First-principles data

elementary step CH3NH* → CH3* + NH* over Al/Cu-terminated η2-CuAl(001) with lattice axes ordered b < c < a
functional: rev-vdW-DF2
remark: not checked against measurements
reaction energy with each species adsorbed separately: -0.02 eV